Simulation summary

Calculations on Ti₂Co₂SnTe(001) surface (P-4m2) (without spin polarization) with r2SCAN+rVV10 (remark: may be polar) yield a surface energy σ of 2.30 J m-2.